DFT results

r²SCAN+U predicts that triclinic Ni4CuLaSr6Te4O24(001) [P-1, no. 2] (on: cation) (remark: with the H2O split) has an adsorption energy of H2O on a metal or metalloid ion of -1.56 eV and an adsorption energy of CO on a metal or metalloid ion less that of H2O of 0.07 eV.
r²SCAN+U predicts that monoclinic V2TaAuO8(10-1) [C2/m, no. 12] (on: cation) has an adsorption energy of H2O on a metal or metalloid ion of -1.19 eV, an adsorption energy of NH3 on a metal or metalloid ion of -1.54 eV and an adsorption energy of H2O on a metal or metalloid ion less that of NH3 of 0.35 eV.
DFT-r2SCAN gives the (11-20) surface of Li2ZnMo2O8 [R3] (on: cation) an adsorption energy of H2O on a metal or metalloid ion of -1.55 eV, an adsorption energy of NH3 on a metal or metalloid ion of -1.94 eV and an adsorption energy of H2O on a metal or metalloid ion less that of NH3 of 0.39 eV.
r²SCAN+U predicts that orthorhombic Rh2NiO4(103) [Imma, no. 74] (on: cation) (remark: with the H2O split) has an adsorption energy of H2O on a metal or metalloid ion of -1.38 eV and an adsorption energy of H2O on a metal or metalloid ion less that of NH3 of 0.49 eV.
r²SCAN+U gives the (001) surface of ZnFe2(SeO4)4 [P-1] (on: cation) an adsorption energy of H2O on a metal or metalloid ion of -1.03 eV, an adsorption energy of NH3 on a metal or metalloid ion of -1.46 eV and an adsorption energy of H2O on a metal or metalloid ion less that of NH3 of 0.43 eV.
DFT-r2SCAN predicts that the (31-1) surface of monoclinic BaBiO3 [C2/m] (remark: with the H2O split) has an adsorption energy of H2O on a metal or metalloid ion of -1.48 eV.
DFT-r2SCAN predicts that the (010) surface of λ-Ta2O5 [Pbam] (on: cation) has an adsorption energy of H2O on a metal or metalloid ion of -1.09 eV, an adsorption energy of NH3 on a metal or metalloid ion of -1.30 eV and an adsorption energy of H2O on a metal or metalloid ion less that of NH3 of 0.21 eV.
DFT-r2SCAN gives orthorhombic CuY2BaO5(011) [Pnma, no. 62] (on: cation) (remark: with the H2O split) an adsorption energy of H2O on a metal or metalloid ion of -2.13 eV and an adsorption energy of CO on a metal or metalloid ion less that of H2O of 1.26 eV.
r²SCAN+U gives MoCuO4-III(001) (on: cation) an adsorption energy of H2O on a metal or metalloid ion of -1.24 eV, an adsorption energy of NH3 on a metal or metalloid ion of -1.56 eV and an adsorption energy of H2O on a metal or metalloid ion less that of NH3 of 0.32 eV.
r²SCAN+U gives orthorhombic TiO2(100) [Imma, no. 74] (on: cation) an adsorption energy of H2O on a metal or metalloid ion of -0.59 eV, an adsorption energy of NH3 on a metal or metalloid ion of -0.74 eV and an adsorption energy of H2O on a metal or metalloid ion less that of NH3 of 0.15 eV.
r²SCAN+U predicts that the (001) surface of AuWSbO6 [P42/mnm] has an adsorption energy of H2O on a metal or metalloid ion of -0.91 eV, an adsorption energy of NH3 on a metal or metalloid ion of -1.60 eV and an adsorption energy of H2O on a metal or metalloid ion less that of NH3 of 0.69 eV.
DFT-r2SCAN gives monoclinic Pa2Pt2Y2Ce7O24(112) [Cm, no. 8] (remark: with the H2O split) an adsorption energy of H2O on a metal or metalloid ion of -1.84 eV and an adsorption energy of H2O on a metal or metalloid ion less that of NH3 of 0.53 eV.